DFT results

* Al₂Zn₃Te₆ (space group R3, no. 146): strained cells' levels (r2SCAN, without spin-orbit coupling) electron DP constant 2.0 eV
* MgZnSe2 (space group Pmn21): strained cells' levels (r2SCAN, without spin-orbit coupling) electron DP constant 4.5 eV
* AlZnAsSe (space group R3m, no. 160): strained cells' levels (r2SCAN, without spin-orbit coupling) electron DP constant 5.2 eV
* orthorhombic Sr2Si (space group Pnma): strained cells' levels (r2SCAN, without spin-orbit coupling) electron DP constant 2.9 eV
* Bi₂SrTe₄ (space group R-3m, no. 166): strained cells' levels (r2SCAN, without spin-orbit coupling) electron DP constant 3.4 eV
* AgIn2PSe2 (space group I-4m2): strained cells' levels (r2SCAN, without spin-orbit coupling) electron DP constant 4.8 eV
* Sc₄C₃ (space group I-43d, no. 220), temperature: 300, bands: hse06, carriers: electrons, doping: 19: strained cells' levels (r2SCAN, without spin-orbit coupling) electron DP constant 3.7 eV
* PdSrTeO₆ (space group P312, no. 149): strained cells' levels (r2SCAN, without spin-orbit coupling) electron DP constant 3.4 eV
* chalcopyrite ZnGeP₂: strained cells' levels (r2SCAN, without spin-orbit coupling) electron DP constant 2.4 eV
* Lu2TeO6 (space group P42/mnm): strained cells' levels (r2SCAN, without spin-orbit coupling) electron DP constant 6.9 eV
* chalcopyrite SnBeP₂: strained cells' levels (r2SCAN, without spin-orbit coupling) electron DP constant 2.0 eV
* AlInCu₂Se₄ (space group I-4, no. 82): strained cells' levels (r2SCAN, without spin-orbit coupling) electron DP constant 5.3 eV